First-principles data

* amorphous InGaZnO4 quenched at 3 K/ps, O atom (bonded to 1 In and 2 Ga at 1.86 to 2.13 Å), no defects, quench #7: r²SCAN (remark: such values missed their lab check; a learned potential made the glass) nuclear quadrupole coupling constant C_Q of ¹⁷O 5.92 MHz, η (EFG) 0.40
* rutile germanium(IV) oxide, N_{O}, defect charge -1, concentration 1e20 cm⁻³, carrier-phonon scattering not included: PBEsol (partly with r2SCAN force constants) + T-matrix and Boltzmann transport (remark: the same calculation in r2SCAN missed its lab check on dopants that give free carriers; the defect's scattering is probably a little low) lattice thermal conductivity perpendicular to the c axis at 300 K 35.6 W/mK, lattice thermal conductivity along the c axis at 300 K 57.9 W/mK
* layered hexagonal AlN doped with 20.8 cat% B, held flat, fully relaxed, single Al38B10N48 SQS: r2SCAN+rVV10 ECN(Al) 3.9, average length of bonds to Al 1.885 Å, ECN(B) 3.0, average length of bonds to B 1.541 Å, ECN(N) 2.9, average length of bonds to N 1.732 Å
* gas-phase dissociative ionization e⁻ + Zr(NEt2) → Zr + NEt2⁺ (rearranged) + 2 e⁻: PBE0-D3(BJ)//ωB97X-D3(BJ) (remark: not checked against measurements; a ground state's spin is unsure; an atom's spin-orbit lowering may be too small) reaction threshold energy from thermochemistry at 0 K 8.63 eV
* Cl substituting for Al at the coincidence interface of RuAl(110) with Ti(0001), one solute atom per 1.26 nm², matched at 10:18 surface cells, rotated by 5.3°, Ti strained by -2.2% and -4.2%: PBEsol (remark: the same calculation in r2SCAN missed its lab check; an idealized interface, with no sites tried inside the Ti; the conductor would break within itself first) ΔW_sep per solute atom (Rice-Wang), solute on the RuAl fracture surface, negative for embrittlement -1.87 eV
* H2S adsorbed on the clean m-HfO2(001) surface, 0.95 intact molecules per nm²: ωB97M-V//r2SCAN+rVV10 (remark: not checked against measurements; the surface is metastable, as it has a lower form; at best metastable, as a reacted form is lower in r2SCAN+rVV10) adsorption energy (negative if bound) -1.00 eV
* diamond (carbon), Cd_{C}, defect density 1e20 cm-3, +1 charge state, 3 unpaired spins, electron-phonon scattering not included: r2SCAN + T-matrix and Boltzmann transport (remark: this method missed its lab check on dopants that give free carriers; leaves out scattering by the defect's spin or reorientation) average defect scattering rate of 4 THz phonons from mass contrast alone 5.3 ns⁻¹, average defect scattering rate of 6 THz phonons from mass contrast alone 84 ns⁻¹, average defect scattering rate of 8 THz phonons from mass contrast alone 930 ns⁻¹, average defect scattering rate of 12 THz phonons from mass contrast alone 110 ns⁻¹, average defect scattering rate of 16 THz phonons from mass contrast alone 61 ns⁻¹, average defect scattering rate of 24 THz phonons from mass contrast alone 76 ns⁻¹
* AlH(CH3) adsorbate on Al-terminated RuAl(100) bearing 16.7 O atoms nm⁻², surface cell area 1.07 nm²: optB88-vdW//rev-vdW-DF2 (remark: the same calculation in rev-vdW-DF2 missed its lab check on clean surfaces; the surface itself rearranges; the layer rearranges into a lower form than its reference; an adsorbed state may be short-lived; it binds differently on the clean surface) coverage-induced change in adsorption energy from the clean surface (positive if weaker) -2.88 eV
* tetragonal BaTiO3 (P4mm), Cl on O's site, on the 1b site with 2 Ti neighbours at a mean 2.05 Å: DD-RSH-CAM (remark: the perfect host is probably unstable at 0 K) nearest-neighbor Cl-Ti distance (charge state +1) 2.39 Å, off-center displacement of Cl (charge state +1) 0.11 Å, nearest-neighbor Cl-Ti distance (charge state 0) 2.38 Å, off-center displacement of Cl (charge state 0) 0.11 Å
* [Co(C4H3O6)(H2O)3]⁻(aq), octahedral, quartet, ligand bound by 1 alcohol O, 1 alcohol OH and 1 carboxyl O, protonated at coordinated alcohol O; ligand, in any protonation state: L-tartrate: ωB97M-V/SMD//B3LYP-D4 with no outer waters orbital energy of the HOMO -8.771 eV, lowest virtual orbital energy εL (possibly a diffuse state) 0.636 eV, solvation energy ΔE_solv in implicit solvent -483.4 kJ/mol, dipole moment (origin at the center of mass) 25.90 D
* amorphous In-Ga-Zn oxide (In:Ga:Zn = 5:1:3), In atom (bonded to 5 O; 3.86 Å from the defect) at an O vacancy holding two H (charge +2; as one H on metal and a hydroxyl; the missing O was bonded to 3 In and 1 Zn; nearest metals In at 2.0 Å, In at 2.5 Å, In at 2.6 Å, Zn at 2.6 Å and In at 3.6 Å): HSE06 on r2SCAN geometries (remark: such values missed their lab check, which had only other elements; a learned potential made the glass) ¹¹⁵In quadrupolar coupling constant C_Q 275 MHz
* InP(100)-(2×2), ending in P dimers with one H each, etch step *PH + HF(g) → F (on 2 In) + *PH-H (HF splitting its H-F bond), 1.39 nm² surface cell: r2SCAN+rVV10 P-H separation at the saddle point (bond formed in the reaction) 1.87 Å, F-H separation at the saddle point (bond broken in the reaction) 1.03 Å, lower bound on the magnitude of the transition-state imaginary frequency 42 cm^-1
* MeOH adsorbed on Si0.5Ge0.5(100), with OH on each dimer's Si and H on its Ge, on alternate sides of the row, 0.82 intact molecules per nm²: r2SCAN+rVV10 (remark: one random arrangement of the alloy) net QTAIM charge of the adsorbate 0.00 e, vacuum level shift upon adsorption -0.14 eV
* gas-phase reaction Si(nBu)(OMe)3 → SiH(OMe)3 + C4H8, C4H8: 1-butene: transition-state theory on r2SCAN-D4//PBE0-D3(BJ) (remark: not checked against measurements) log10[k∞(200 °C)/s⁻¹] -21.3, log10[k∞(300 °C)/s⁻¹] -15.3, log10[k∞(400 °C)/s⁻¹] -11.1
* grain boundary diffusion of Al along the Σ5 (210)[001] symmetric tilt grain boundary in fcc Cu: RPBE (remark: the same calculation in r2SCAN missed its lab check) E_seg relative to the most stable bulk Cu site (negative = bound) -0.09 eV
* amorphous SiO2 with 4.1 OH per nm², reaction O-H* + Hf(NMe2)4 → O-Hf(NMe2)3* + HNMe2 (Hf(NMe2)4 = tetrakis(dimethylamido)hafnium) at a full inhibitor layer of trimethoxy(propyl)silane (bound by Si(nPr)(OMe)3 + H* → SiC5H13O2* + CH4O; 2.8 per nm²), 1.45 nm² cell, gas at 10 Pa: transition-state theory on ωB97M-V//r2SCAN+rVV10 (remark: not checked against measurements; from a constrained structure, not a true saddle; one patch of a glass that a learned potential made; the slab has a lower form; with estimated vibrations) log10 of the net turnover frequency in s⁻¹ at 150 °C, neglecting competing reactions -19.4, log10 of the net turnover frequency in s⁻¹ at 250 °C, neglecting competing reactions -16.7, log10 of the net turnover frequency in s⁻¹ at 350 °C, neglecting competing reactions -14.9